Simulation summary

Crystal, Case, Method, Length of the new Si-Ga bond in the product [Å], Length of the new Si-As bond in the product [Å]
(111)A-oriented GaAs with a clean 2×2 surface, "reaction Si2H6(g) → SiH3* + SiH3* (dissociative adsorption; SiH3 goes to the Ga atom and SiH3 to the As atom) at two bonded surface atoms (bare Ga and bare As), A = 1.66 nm² per surface cell", r²SCAN+rVV10, 2.40, 2.36